Crystal	Space group	Theory	Remark	Excess enthalpy over a mechanical mixture of P63/mmc Na₂CO₃ and P63/mmc Li₂CO₃ [meV/atom]
LiNaCO₃	#194	r²SCAN	doubtful: the cell and its end members may not have kept one structure	74.62